{"formula": "monoclinic Au₇In₂SnBi₂", "sg": "C2/m", "xc": "DFT-r2SCAN", "formation energy per atom [eV atom⁻¹]": -0.02}
{"formula": "monoclinic RhPt₃Cu", "sg": "P2₁/m", "xc": "DFT-r2SCAN", "Fermi-level density of states [per eV per atom]": 1.23}
{"formula": "tetragonal Sc₄Mg₃Co", "sg": "P4/mmm", "xc": "DFT-r2SCAN", "Fermi-level density of states [per eV per atom]": 0.57}
{"formula": "InSn2SbSe5", "sg": "Cmc21", "xc": "r2SCAN+rVV10", "a-axis hole effective mass [m₀]": 0.61, "hole mass along the b-axis [m₀]": 0.86, "hole effective mass along [001] [m₀]": 0.89}
{"formula": "monoclinic Zr₅Zn₂", "sg": "C2/c", "xc": "DFT-r2SCAN", "interband contribution to ε2 at 0.5 eV": 71, "interband contribution to ε2 at 0.75 eV": 53, "interband contribution to ε2 at 1 eV": 48, "interband contribution to ε2 at 1.25 eV": 39, "interband contribution to ε2 at 1.5 eV": 33, "interband contribution to ε2 at 2 eV": 26}
{"formula": "monoclinic Ba₃In₂P₄", "sg": "C2/c", "xc": "DFT-HSE06", "theoretical smallest direct gap [eV]": 1.82, "theoretical electronic band gap Eg with SOC included [eV]": 1.82}
{"formula": "tetragonal BaSnSe₂F", "sg": "P4/nmm", "xc": "r2SCAN+rVV10", "barium 5p occupation number per atom": 5.9, "EF-referenced center of mass of the occupied Ba 5p partial DOS [eV]": -11.85, "tin 5s occupation number per atom": 1.6, "EF-referenced center of mass of the occupied Sn 5s partial DOS [eV]": -6.59, "tin 5p occupation number per atom": 1.6, "EF-referenced center of mass of the occupied Sn 5p partial DOS [eV]": -3.37}
{"formula": "hexagonal YCuAu", "sg": "P-6m2", "xc": "DFT-r2SCAN", "wavelength of the reflectance dip [nm]": 460, "reflectivity at the dip [%]": 35}